Simulation summary

RPBE on r2SCAN geometries run on Ta [Im-3m], Cu on Ta's site at the top of the slip by 1/2[1-11] on (110) (remark: not checked against measurements) finished: segregation energy (on the site nearest the fault plane, negative if bound) = -0.104 eV
LAK on r2SCAN geometries run on InGaZnO4 (amorphous), In atom (bonded to 6 O; 2.70 Å from the defect) at interstitial H (charge +1; as a hydroxyl; nearest metals Zn at 2.2 Å, Ga at 2.4 Å, In at 2.7 Å, Ga at 2.8 Å and In at 2.9 Å) (remark: such values missed their lab check, which had only other elements; a learned potential made the glass) finished: quadrupole coupling C_Q of ¹¹⁵In = 180 MHz
r2SCAN ΔSCF on r2SCAN+rVV10 geometries run on bare TiN(100), O atom (bonded to C, and to Ti of the surface) of intact adsorbed acetone, coverage 0.86 per nm² (remark: not checked against measurements) finished: core-level O 1s binding-energy shift (relative to O bonded to C in gaseous acetone, after adding the adsorbate-free surface's work function) = -4.60 eV, initial-state part of the O 1s shift (relative to O bonded to C in gaseous acetone, after adding the adsorbate-free surface's work function) = -0.95 eV, final-state (screening) part of the O 1s shift (relative to O bonded to C in gaseous acetone, after adding the adsorbate-free surface's work function) = -3.65 eV
LAK ΔSCF on r2SCAN geometries run on Ga2O3 (amorphous), Ga atom (with a share of the trapped electrons; neighbours O at 1.87, 1.88 and 1.95 Å; nearest metal Ga at 2.44 Å; 1.71 Å from the defect) at an O vacancy holding one H (charge -1; as H on metal; the missing O was bonded to 3 Ga; nearest metals Ga at 1.5 Å, Ga at 1.7 Å, Ga at 2.2 Å, Ga at 2.9 Å and Ga at 3.4 Å) (remark: not checked against measurements; a learned potential made the glass; metals trap two of the electrons, and in HSE06 such forms are almost never as stable as charge +1; includes a lasting rearrangement of the glass; without the cell's charged background, about 0.2 eV higher per unit of positive charge) finished: core-level Ga 2p binding-energy shift (relative to its element's mean in the defect-free film) = -0.55 eV
DFT (LDA) run on antipolar orthorhombic (Pbca) HfO2 with Zr on 25% of the cation sites, with the dopants filling adjacent cation planes in turn, normal to the polar phase's c axis, stress-free, Hf24Zr8O64 cell finished: calculated band gap (counting any defect levels) = 4.04 eV
RPBE run on fcc Cu Σ3(111)[1-10] symmetric tilt GB (coherent twin) with Al solute, with 1.51 solute atoms per square nanometre (remark: the same calculation in r2SCAN missed its lab check; the solute's site lies off the boundary plane) finished: segregation energy from its most stable site in bulk Cu (negative if bound) (most stable site) = 0.00 eV
r2SCAN+rVV10 run on am-SiO2 with a surface OH concentration of 4.1 per nm², surface O atom (bonded to Si, and to Mo of the adsorbate; 0.4 Å below the adsorbate-free surface's top heavy atom) beside the adsorbed product of the step O-H* + O-Mo(NtBu)2(NMe2)* → (O)2Mo(NtBu)2* + HNMe2 (earlier: Mo(NtBu)2(NMe2)2 binds at O-H and loses NMe2 as HNMe2), coverage = 0.69/nm2 (remark: one small patch, and a learned potential made the glass; the surface is metastable, as it has a lower form; the product may have lower forms) finished: bond length O-Si = 1.61 Å, bond length O-Mo (to the adsorbate) = 1.97 Å
LDA on r2SCAN+rVV10 geometries run on slab model of the orthorhombic Pca21 HfO2 (011) surface (free-standing, 8 cation layers), P ∥ c, 3 NH3(ads) per face, 37 Å² cell (remark: not checked against measurements) finished: energy of the crystal that it was cut from relative to the bulk monoclinic (P21/c) phase = 48.6 meV per cation
rev-vdW-DF2 with HSE06 band edges run on 2H-WSe2 [P6_3/mmc, #194], substitutional P on the Se site (P_Se), atoms exchanged with reservoirs of the pure elements (remark: not checked against measurements) finished: formation energy with Fermi level in mid gap = 0.77 eV, most stable charge with Fermi level in mid gap = -1 e
DFT-PBEsol run on Y,Ce-codoped t-ZrO2 (P42/nmc) with 6.25% Y and 3.12% Ce on the cation sublattice and 1.56% of O sites vacant for charge compensation, fully relaxed, single Zr29Y2CeO63 SQS (remark: not checked against measurements) finished: mean optical permittivity = 5.58
detailed balance with unit sticking on r2SCAN+rVV10//rev-vdW-DF2 run on chd adsorbed on Si-terminated TiSi(210) (axes b < c < a), chd: 1,3-cyclohexadiene (remark: the same calculation in rev-vdW-DF2 missed its lab check on binding energies) finished: log10 of the desorption rate constant in s⁻¹ (200 °C) = 5.1, log10 of the desorption rate constant in s⁻¹ (300 °C) = 7.3, log10 of the desorption rate constant in s⁻¹ (400 °C) = 8.8
TASK on r2SCAN+rVV10 geometries run on MFM capacitor at 0 V (ferroelectric: tetragonal P4mm KNbO3 (001), both electrodes: Au (001)), 17 cation planes thick, ending in NbO2, fcc Au strained to fit the film, abrupt single-domain model (remark: the same calculation in HSE06 missed its lab check; sensitive to the k-mesh; carriers spilled into the film in r2SCAN+rVV10, so barriers and fields reflect a pinned band edge, not the interface) finished: electron barrier (interface that the polarization points away from) = -0.27 eV, electron barrier (interface that the polarization points toward) = -0.32 eV, hole barrier (interface that the polarization points away from) = 2.70 eV, hole barrier (interface that the polarization points toward) = 2.75 eV
PBE0-D3(BJ)/SMD//B3LYP-D4 with 12 explicit outer waters run on the aqueous equilibrium [Zn(H3SiO4)(H2O)5]⁺ ⇌ [Zn(H3SiO4)(OH)(H2O)4] + H⁺, ligand, in any protonation state: silicate (remark: the same calculation in ωB97M-V/SMD missed its lab check; the method's mean absolute error on like measurements is 2.2 log units) finished: pKa at 25 °C = 7.1
RPBE//r2SCAN+rVV10 run on otherwise hydrogen-terminated Si(001) 2x1 surface with non-rebonded SB-type steps, reaction SiH2Cl* + H* → SiH2* + HCl(g) (elimination from an adsorbed fragment; the group's Cl leaves with the other site's H) at two neighbouring atoms of a step's edge (Si-SiH2Cl and Si-H), 4.73 nm² supercell (remark: not checked against measurements; a lower path may exist) finished: activation barrier = 2.63 eV
r2SCAN ΔSCF on r2SCAN+rVV10 geometries run on bare RuAl(110), surface Ru atom (bonded to 6 Al and 4 Ru, and to N of the adsorbate; 0.3 Å above the adsorbate-free surface's top heavy atom; one of 2 alike) beside intact adsorbed Ti(NMe2)4, coverage 1.00 per nm² (remark: its lab check passed, but had no case like this; its calibration, in a metal, may not carry over) finished: core-level Ru 3d5/2 binding energy (from the Fermi level, calibrated to one measured line) = 279.00 eV
PBEsol ΔSCF on r2SCAN+rVV10 geometries run on bare, unpassivated NiSi(010) (space group No. 62, Pnma setting, b shortest), surface Ni atom (bonded to 4 Si, and to Xe of the adsorbate; 0.1 Å above the adsorbate-free surface's top heavy atom) beside reacted XeF2 (split into Xe (on Ni) and 2 × F (on Si)), coverage = 0.89/nm2 (remark: its lab check passed, but had no case like this; the thin slab distorts; the surface is metastable, as it has a lower form; other products may be lower) finished: core-level Ni 2p3/2 binding-energy shift (relative to the substrate's own line) = -0.85 eV